DFT results

[DFT-PBEsol] SrPbO2 (space group P-3m1) (remark: without LO-TO splitting): top zone-centre optical mode = 455 cm-1
[LAK] barium bismuthate (space group #221), at 6 GPa: density of states within about 0.2 eV of the Fermi energy = 0.146 states/eV per atom
[DFT (LDA)] phosphorus (space group #205), at 3 GPa (remark: doubtful): density of states within about 0.4 eV of the Fermi energy = 0.346 states/eV per atom
[DFT-HSE06] SrSn₃Ti₄O₁₂ (space group #38), -1.5% uniaxial strain along [010], other dimensions held: computed band gap = 2.3 eV